First-principles data

[r2SCAN meta-GGA] RuPdNi₂Ge₂ (space group P4mm): formation energy = -0.28 eV/atom